compound, space group, system, functional, remark, formation energy [eV]
NbRu3Ni2Al4, Amm2, "neutral Al vacancy (next to 6 Al, 2 Ni and 6 Ru), 40-atom cell, from the pure elements", PET-OMAD-S (machine-learned potential), -, 3.50
Ba2RuH6, Fm-3m, "neutral Ru vacancy, 36-atom cell, from the pure elements", PBEsol, -, 5.97
Rb2NaInF6, Fm-3m, "F_i[0], 30-atom cell, chemical potentials of the pure elements", HSE06, doubtful: it includes the strain energy of another functional's geometry, 0.99
CoGaB2O6, R-3, "Vac_B[0], 40-atom cell, chemical potentials of the pure elements", r²SCAN+rVV10, "doubtful: the run may have ended in a false, metastable or unconverged electronic or spin state", 9.96
ordered AlP0.75As0.25, Amm2, "Vac_P[0] (site 1 of 4), 32-atom cell, chemical potentials of the pure elements", HSE06, doubtful: it includes the strain energy of another functional's geometry, 4.70
ScTi2InC, P4/mmm, "C_i[0], 30-atom cell, chemical potentials of the pure elements", LDA, doubtful: it includes the strain energy of another functional's geometry, -0.69
Ba3Ti2PbO9, Amm2, "Pb_i[0], 30-atom cell, chemical potentials of the pure elements", WC, doubtful: it includes the strain energy of another functional's geometry, 7.66
Sc3IrGa5, P31m, "neutral Ir-on-Sc antisite, 27-atom cell, from the pure elements", PBEsol, -, 2.39
Mg4Au5Al, P4/mmm, "Vac_Au[0] (site 1 of 3), 40-atom cell, chemical potentials of the pure elements", PET-OMat-S (machine-learned potential), -, 1.28
Ru2RhCo3Al6, Pm, "neutral Al-on-Ru antisite (site 1 of 2), 36-atom cell, from the pure elements", PET-OMat-S (machine-learned potential), -, 1.26
Zn6S5Se, P1, "Vac_Zn[0] (site 3 of 6), 36-atom cell, chemical potentials of the pure elements", r²SCAN, -, 4.61
Ca5Bi3, P63/mcm, "neutral Bi vacancy, 32-atom cell, Ca-rich", LDA, doubtful: it includes the strain energy of another functional's geometry, 1.02
Sc2GeN, R-3m, "Vac_Sc[0], 28-atom cell, chemical potentials of the pure elements", PET-OMat-S (machine-learned potential), -, 3.11
Mn2FeAl, F-43m, "neutral Al vacancy, 32-atom cell, from the pure elements", r²SCAN, -, 2.50
ScZnRhO4, Imma, "Vac_Zn[0], 28-atom cell, chemical potentials of the pure elements", HSE06, doubtful: it includes the strain energy of another functional's geometry, 5.58
GeSi7, R3m, "neutral Ge vacancy (site 1 of 2), 48-atom cell, Ge-rich", MS-PBEl, doubtful: it includes the strain energy of another functional's geometry, 3.75